Calculated properties

When a free-standing wurtzite (P6_3mc) ZnO(0001) slab with 4 cation layers (bare, faces named by its polarization as cut) is calculated with r2SCAN+rVV10 (remark: not checked against measurements; the film left that phase as it relaxed, and what it became depends on the search), the surface excess stress per side of the slab, parallel to the 3.23 Å cell axis (negative if compressive) is -8.08 N/m, the half the slab's total excess 2D stress perpendicular to the 3.23 Å lattice vector (tensile positive) is -8.07 N/m and the abs. excess shear stress (per face, along the 3.23 Å cell axis) is 0.00 N/m.